* magnesium iridium germanide Mg3Ir4Ge4 (space group No. 71): r2SCAN meta-GGA average Mg Bader charge 1.62 e, average Ir Bader charge -1.51 e, average Ge Bader charge 0.30 e
* PdInSn (space group F-43m): r2SCAN meta-GGA average Pd Bader charge -0.87 e, average In Bader charge 0.54 e, average Sn Bader charge 0.33 e
* iron ruthenium phosphide FeRu6P4 (space group No. 187): r2SCAN meta-GGA average Fe Bader charge 0.90 e, average Ru Bader charge 0.03 e, average P Bader charge -0.27 e
* ordered Zr0.5Ti0.5C (space group No. 166): r2SCAN meta-GGA average Zr Bader charge 1.97 e, average Ti Bader charge 1.80 e, average C Bader charge -1.89 e